DFT results

r²SCAN predicts that Ag<sub>2</sub>BiO<sub>3</sub> (Pnna) has a mean atoms-in-molecules (AIM) charge on Ag of 0.56 e, a mean atoms-in-molecules (AIM) charge on Bi of 2.22 e and a mean atoms-in-molecules (AIM) charge on O of -1.11 e.

r²SCAN gives Sr<sub>3</sub>Al<sub>8</sub> (Immm) a mean atoms-in-molecules (AIM) charge on Sr of 1.33 e and a mean atoms-in-molecules (AIM) charge on Al of -0.50 e.

r²SCAN predicts that CaAg<sub>2</sub>Au<sub>4</sub>Ge (R-3m) has a mean atoms-in-molecules (AIM) charge on Ca of 1.42 e, a mean atoms-in-molecules (AIM) charge on Ag of 0.10 e, a mean atoms-in-molecules (AIM) charge on Au of -0.53 e and a mean atoms-in-molecules (AIM) charge on Ge of 0.49 e.

r²SCAN gives SrCa<sub>2</sub>Ge (Cmcm) a mean atoms-in-molecules (AIM) charge on Sr of 1.15 e and a mean atoms-in-molecules (AIM) charge on Ge of -2.69 e.

r²SCAN gives Ba<sub>2</sub>Zn<sub>2</sub>Al<sub>3</sub> (C2/m) a mean atoms-in-molecules (AIM) charge on Ba of 1.16 e, a mean atoms-in-molecules (AIM) charge on Zn of -1.13 e and a mean atoms-in-molecules (AIM) charge on Al of -0.02 e.

r2SCAN+rVV10 predicts that SrCaNiZn (R3m) has a mean atoms-in-molecules (AIM) charge on Sr of 1.06 e, a mean atoms-in-molecules (AIM) charge on Ca of 0.87 e, a mean atoms-in-molecules (AIM) charge on Ni of -1.22 e and a mean atoms-in-molecules (AIM) charge on Zn of -0.71 e.

r2SCAN+rVV10 predicts that LuScS2Cl2 (Pmm2) has a mean atoms-in-molecules (AIM) charge on Lu of 2.03 e, a mean atoms-in-molecules (AIM) charge on Sc of 1.94 e, a mean atoms-in-molecules (AIM) charge on S of -1.28 e and a mean atoms-in-molecules (AIM) charge on Cl of -0.71 e.

r²SCAN predicts that HfZr<sub>3</sub> (P6<sub>3</sub>/mmc) has a mean atoms-in-molecules (AIM) charge on Hf of -0.68 e and a mean atoms-in-molecules (AIM) charge on Zr of 0.24 e.

r²SCAN predicts that EuMg<sub>2</sub>Cu<sub>9</sub> (P6<sub>3</sub>/mmc) has a mean atoms-in-molecules (AIM) charge on Eu of 1.29 e, a mean atoms-in-molecules (AIM) charge on Mg of 1.55 e and a mean atoms-in-molecules (AIM) charge on Cu of -0.49 e.

r²SCAN predicts that Y<sub>3</sub>GeO<sub>7</sub> (C222<sub>1</sub>) has a mean atoms-in-molecules (AIM) charge on Y of 2.24 e, a mean atoms-in-molecules (AIM) charge on Ge of 2.54 e and a mean atoms-in-molecules (AIM) charge on O of -1.32 e.

r2SCAN+rVV10 gives WMo<sub>3</sub>Te<sub>4</sub>S<sub>4</sub> (P-6m2) a mean atoms-in-molecules (AIM) charge on W of 1.50 e, a mean atoms-in-molecules (AIM) charge on Mo of 0.85 e, a mean atoms-in-molecules (AIM) charge on Te of -0.27 e and a mean atoms-in-molecules (AIM) charge on S of -0.74 e.

r²SCAN predicts that Sc<sub>2</sub>MgSi<sub>2</sub> (P4/mbm) has a mean atoms-in-molecules (AIM) charge on Sc of 1.45 e, a mean atoms-in-molecules (AIM) charge on Mg of 1.21 e and a mean atoms-in-molecules (AIM) charge on Si of -2.05 e.